Compound & Symmetry & System & Theory & Result & experimental value \\
\hline
V₂Pt₂Se₅Te₃ & P3m1, No. 156 & - & HSE12 & largest local spin magnetic moment μ_spin 1.678 μB & - \\
YScO3 & Pnma & +1.5% uniaxial strain along [100], other dimensions held & hybrid DFT (HSE06) & theoretical energy gap 6.21 eV & YScO3 (phase not stated): band gap 5.8 eV (film, co-sputtered on Ge) \\
C5FeSe5 & C2/c & - & r²SCAN+rVV10 & hole effective mass (harmonic mean over directions) 1.164 m_0 & - \\
BaMgPb & P4/nmm, No. 129 & - & DFT (PBEsol) & average DOS within approximately ±0.2 eV of the Fermi level 0.236 states/eV per atom; G_Hill 19.77 GPa; E_Hill 48.92 GPa; elastic stiffness coefficient c11 62.68 GPa; elastic stiffness coefficient c12 13.13 GPa; elastic stiffness coefficient c13 19.99 GPa & - \\